| formula | symmetry | case | functional | remark | CQ(⁷⁵As) [MHz] | Voronoi spin population of the atom [electrons] |
|---|---|---|---|---|---|---|
| zinc-blende GaAs | F-43m | vacancy of Ga next to interstitial H, charge -1, spin 1/2, about Cs symmetry, nucleus: As with 4 Ga at 2.45 to 2.49 Å, 4.16 Å from the atom with the most spin, mean of 2 alike | PBEsol on HSE06 geometries | probably depends on the cell's size | 11.4 | 0.036 |